Relaxed structures from a DFT study of CH3Br adsorbed on Si-terminated Mo5Si3(110)

They can include metastable forms and reference structures, such as a clean host or a free molecule. Learned potentials proposed many of the starting structures, and made any amorphous part.

A slab (BrCH3Mo30Si24), relaxed in rev-vdW-DF2 with the first 21 atoms held:
59
Lattice="10.0396 0 0 -0.743 10.012 0 0 0 25" pbc="T T F"
Si 9.141 0.834 6
Si 7.344 2.503 6
Si 5.547 4.172 6
Si 3.75 5.84 6
Si 1.953 7.509 6
Si 0.156 9.178 6
Mo 6.842 0.161 7.01
Mo 1.4 1.508 7.01
Mo 3.248 3.498 7.01
Mo 7.846 4.845 7.01
Mo -0.346 6.835 7.01
Mo 4.251 8.183 7.01
Si 4.121 0.834 7.129
Si 0.527 4.172 7.129
Si 6.973 7.509 7.129
Mo 8.93 2.409 8.058
Mo 5.758 2.597 8.058
Mo 5.335 5.746 8.058
Mo 2.164 5.935 8.058
Mo 1.741 9.083 8.058
Mo 8.61 9.272 8.058
Mo 5.007 0.012 9.41
Si 0.78 0.838 9.387
Si 7.465 0.839 9.377
Mo 3.232 1.66 9.441
Si 3.87 4.166 9.387
Si 7.222 4.17 9.377
Mo -0.361 4.996 9.411
Mo 7.854 6.691 9.431
Si 0.282 7.507 9.378
Si 3.621 7.511 9.377
Mo 6.09 8.329 9.431
Mo 1.412 3.35 9.454
Mo 8.957 2.408 10.736
Mo 5.737 2.603 10.735
Mo 5.345 5.759 10.724
Mo 2.167 5.907 10.736
Mo 1.734 9.105 10.736
Mo 8.598 9.262 10.724
Mo 6.831 0.153 11.723
Mo 7.848 4.853 11.725
Mo -0.353 6.833 11.726
Mo 4.259 8.192 11.722
Si 4.166 0.793 11.762
Mo 1.396 1.507 11.838
Mo 3.25 3.5 11.839
Si 0.467 4.228 11.786
Si 6.973 7.509 11.851
Si 7.344 2.503 12.745
Si 1.954 7.509 12.746
Si 9.104 0.802 12.776
Si 5.574 4.198 12.786
Si 3.78 5.879 12.775
Si 0.132 9.149 12.786
Br 2.147 2.663 14.135
H 3.989 0.948 14.559
C 3.371 1.508 15.268
H 2.703 0.868 15.851
H 3.944 2.212 15.877

A slab (BrCH3Mo30Si24), relaxed in rev-vdW-DF2 with the first 21 atoms held:
59
Lattice="10.0396 0 0 -0.743 10.012 0 0 0 25" pbc="T T F"
Si 9.141 0.834 6
Si 7.344 2.503 6
Si 5.547 4.172 6
Si 3.75 5.84 6
Si 1.953 7.509 6
Si 0.156 9.178 6
Mo 6.842 0.161 7.01
Mo 1.4 1.508 7.01
Mo 3.248 3.498 7.01
Mo 7.846 4.845 7.01
Mo -0.346 6.835 7.01
Mo 4.251 8.183 7.01
Si 4.121 0.834 7.129
Si 0.527 4.172 7.129
Si 6.973 7.509 7.129
Mo 8.93 2.409 8.058
Mo 5.758 2.597 8.058
Mo 5.335 5.746 8.058
Mo 2.164 5.935 8.058
Mo 1.741 9.083 8.058
Mo 8.61 9.272 8.058
Si 0.777 0.832 9.377
Si 7.464 0.828 9.387
Mo 3.233 1.659 9.411
Mo 1.408 3.354 9.431
Si 3.876 4.17 9.377
Si 7.215 4.174 9.377
Mo -0.356 4.991 9.431
Mo 7.859 6.686 9.41
Si 0.277 7.514 9.377
Si 3.631 7.513 9.387
Mo 6.084 8.334 9.441
Mo 5.006 0.013 9.454
Mo 8.939 2.421 10.724
Mo 5.761 2.57 10.736
Mo 5.328 5.768 10.736
Mo 2.152 5.924 10.724
Mo 1.768 9.082 10.736
Mo 8.587 9.277 10.736
Mo 1.402 1.515 11.725
Mo 3.241 3.495 11.725
Mo 7.853 4.855 11.723
Mo -0.356 6.827 11.722
Mo 6.842 0.163 11.836
Si 4.061 0.89 11.788
Si 7.019 7.465 11.763
Mo 4.25 8.184 11.838
Si 0.528 4.171 11.851
Si 5.547 4.173 12.746
Si 0.155 9.178 12.746
Si 9.167 0.861 12.785
Si 7.373 2.54 12.774
Si 3.725 5.812 12.786
Si 1.917 7.477 12.774
Br 5.015 9.317 14.143
H 7.247 8.248 14.772
H 5.857 7.114 15.105
C 6.257 8.126 15.221
H 6.195 8.505 16.245

A slab (BrCH3Mo30Si24), relaxed in rev-vdW-DF2 with the first 21 atoms held:
59
Lattice="10.0396 0 0 -0.743 10.012 0 0 0 25" pbc="T T F"
Si 9.141 0.834 6
Si 7.344 2.503 6
Si 5.547 4.172 6
Si 3.75 5.84 6
Si 1.953 7.509 6
Si 0.156 9.178 6
Mo 6.842 0.161 7.01
Mo 1.4 1.508 7.01
Mo 3.248 3.498 7.01
Mo 7.846 4.845 7.01
Mo -0.346 6.835 7.01
Mo 4.251 8.183 7.01
Si 4.121 0.834 7.129
Si 0.527 4.172 7.129
Si 6.973 7.509 7.129
Mo 8.93 2.409 8.058
Mo 5.758 2.597 8.058
Mo 5.335 5.746 8.058
Mo 2.164 5.935 8.058
Mo 1.741 9.083 8.058
Mo 8.61 9.272 8.058
Mo 5.009 0.01 9.411
Si 0.779 0.84 9.387
Si 7.466 0.837 9.377
Mo 1.416 3.346 9.441
Si 3.868 4.167 9.387
Si 7.223 4.167 9.377
Mo -0.359 4.995 9.41
Mo 7.856 6.689 9.431
Si 0.285 7.507 9.377
Si 3.624 7.511 9.377
Mo 6.092 8.327 9.431
Mo 3.237 1.656 9.454
Mo 8.951 2.402 10.736
Mo 5.731 2.598 10.736
Mo 5.347 5.756 10.724
Mo 2.171 5.914 10.736
Mo 1.738 9.111 10.737
Mo 8.6 9.26 10.724
Mo 6.84 0.154 11.725
Mo 7.855 4.853 11.723
Mo -0.353 6.825 11.723
Mo 4.258 8.185 11.725
Si 4.182 0.778 11.787
Mo 1.399 1.505 11.839
Mo 3.251 3.5 11.838
Si 0.482 4.213 11.762
Si 6.972 7.51 11.851
Si 7.344 2.504 12.746
Si 1.952 7.509 12.746
Si 9.114 0.808 12.786
Si 5.583 4.204 12.775
Si 3.774 5.868 12.786
Si 0.125 9.138 12.775
Br 2.493 2.336 14.135
H 0.759 4.159 14.575
C 1.236 3.457 15.267
H 0.531 2.742 15.701
H 1.875 3.946 16.007

A slab (BrCH3Mo30Si24), relaxed in rev-vdW-DF2 with the first 21 atoms held:
59
Lattice="10.0396 0 0 -0.743 10.012 0 0 0 25" pbc="T T F"
Si 9.141 0.834 6
Si 7.344 2.503 6
Si 5.547 4.172 6
Si 3.75 5.84 6
Si 1.953 7.509 6
Si 0.156 9.178 6
Mo 6.842 0.161 7.01
Mo 1.4 1.508 7.01
Mo 3.248 3.498 7.01
Mo 7.846 4.845 7.01
Mo -0.346 6.835 7.01
Mo 4.251 8.183 7.01
Si 4.121 0.834 7.129
Si 0.527 4.172 7.129
Si 6.973 7.509 7.129
Mo 8.93 2.409 8.058
Mo 5.758 2.597 8.058
Mo 5.335 5.746 8.058
Mo 2.164 5.935 8.058
Mo 1.741 9.083 8.058
Mo 8.61 9.272 8.058
Mo 5.01 0.009 9.441
Si 0.777 0.829 9.377
Si 7.462 0.83 9.387
Mo 3.235 1.657 9.41
Mo 1.41 3.352 9.431
Si 3.879 4.17 9.377
Si 7.218 4.173 9.377
Mo -0.354 4.989 9.431
Mo 7.861 6.684 9.411
Si 0.278 7.511 9.377
Si 3.63 7.515 9.387
Mo 6.088 8.331 9.454
Mo 8.941 2.419 10.724
Mo 5.766 2.576 10.736
Mo 5.333 5.773 10.736
Mo 2.155 5.922 10.724
Mo 1.763 9.078 10.736
Mo 8.582 9.273 10.736
Mo 1.41 1.516 11.722
Mo 3.241 3.488 11.722
Mo 7.852 4.848 11.725
Mo -0.348 6.828 11.725
Mo 6.846 0.162 11.839
Si 4.077 0.875 11.762
Si 7.033 7.452 11.787
Mo 4.25 8.179 11.838
Si 0.526 4.172 11.851
Si 5.546 4.172 12.745
Si 0.155 9.178 12.745
Si 9.178 0.867 12.776
Si 7.368 2.531 12.786
Si 3.72 5.802 12.776
Si 1.926 7.483 12.786
Br 5.353 9.018 14.135
H 4.216 0.68 14.563
C 4.873 0.161 15.27
H 5.54 0.839 15.81
H 3.596 9.474 15.919

A slab (BrCH3Mo30Si24), relaxed in rev-vdW-DF2 with the first 21 atoms held:
59
Lattice="10.0396 0 0 -0.743 10.012 0 0 0 25" pbc="T T F"
Si 9.141 0.834 6
Si 7.344 2.503 6
Si 5.547 4.172 6
Si 3.75 5.84 6
Si 1.953 7.509 6
Si 0.156 9.178 6
Mo 6.842 0.161 7.01
Mo 1.4 1.508 7.01
Mo 3.248 3.498 7.01
Mo 7.846 4.845 7.01
Mo -0.346 6.835 7.01
Mo 4.251 8.183 7.01
Si 4.121 0.834 7.129
Si 0.527 4.172 7.129
Si 6.973 7.509 7.129
Mo 8.93 2.409 8.058
Mo 5.758 2.597 8.058
Mo 5.335 5.746 8.058
Mo 2.164 5.935 8.058
Mo 1.741 9.083 8.058
Mo 8.61 9.272 8.058
Si 0.777 0.832 9.377
Si 7.464 0.828 9.387
Mo 3.233 1.659 9.411
Mo 1.408 3.354 9.431
Si 3.876 4.17 9.377
Si 7.215 4.174 9.377
Mo -0.356 4.992 9.431
Mo 7.858 6.686 9.41
Si 0.276 7.514 9.377
Si 3.632 7.513 9.387
Mo 6.084 8.334 9.441
Mo 5.006 0.013 9.454
Mo 8.939 2.421 10.724
Mo 5.761 2.57 10.736
Mo 5.328 5.767 10.736
Mo 2.152 5.924 10.723
Mo 1.768 9.083 10.736
Mo 8.587 9.278 10.736
Mo 1.402 1.515 11.725
Mo 3.241 3.495 11.725
Mo 7.852 4.856 11.723
Mo -0.356 6.827 11.722
Mo 6.841 0.162 11.839
Si 4.061 0.89 11.787
Si 7.019 7.467 11.763
Mo 4.248 8.182 11.836
Si 0.527 4.171 11.851
Si 5.546 4.172 12.746
Si 0.155 9.177 12.746
Si 9.167 0.86 12.786
Si 7.373 2.541 12.774
Si 3.725 5.813 12.785
Si 1.917 7.477 12.775
Br 5.019 9.335 14.141
H 6.427 7.27 14.677
C 6.295 8.199 15.24
H 7.213 8.788 15.311
H 5.789 8.056 16.198
